* brannerite-type CuV2O6 [C2/m, monoclinic], neutral O vacancy (Vac_O), O-rich chemical potentials, position 4i, (x, y, z) = (0.35, 0, 0.89): r2SCAN formation energy before geometry optimization 4.06 eV